Computed values

MoWO5 (space group Amm2, #38) / TPSS / DOS near EF (about ±0.2 eV) 0.315 states/eV per atom
ordered Sn0.625Ge0.375 (space group P1, #1) / MS-PBEl / DOS near EF (about ±0.2 eV) 0.272 states/eV per atom
Ir3Zn (space group Cmmm, #65) / mBEEF / DOS near EF (about ±0.2 eV) 0.790 states/eV per atom / mean magnitude of the group velocity on the Fermi surface 4.849 10⁵ m/s
Nb2Ni (space group Fmmm, #69) / optB88-vdW / DOS near EF (about ±0.2 eV) 0.810 states/eV per atom / mean magnitude of the group velocity on the Fermi surface 4.608 10⁵ m/s
V3Cu (space group Cmmm), on the lattice of V3Pd / LDA (VWN) / DOS near EF (about ±0.2 eV) 1.137 states/eV per atom / mean magnitude of the group velocity on the Fermi surface 2.598 10⁵ m/s
Sn2Cd3SeTe4 (space group R-3m, #166), at the lattice parameters of Sn2Ge3SeTe4 / r2SCAN+rVV10 (remark: doubtful) / DOS near EF (about ±0.2 eV) 0.152 states/eV per atom
Pd2Al (space group C2/m, #12) / r2SCAN+SOC / DOS near EF (about ±0.2 eV) 0.339 states/eV per atom
Y2ZnIn (space group P4/mmm), -2.4% uniaxial strain along [001] / HSE06 / DOS near EF (about ±0.2 eV) 0.504 states/eV per atom / mean magnitude of the group velocity on the Fermi surface 4.690 10⁵ m/s / strain energy per atom 3.605 meV atom⁻¹ / uniaxial stress (tension positive) -1.872 GPa